| formula | symmetry | method | remark | ΔH_mix relative to B5N2P2As (Cm) and B5N2Sb2As (Cm) [meV/atom] |
|---|---|---|---|---|
| B5N2SbPAs | Cm | PBEsol | doubtful: the cell and its end members may not have kept one structure | 12.29 |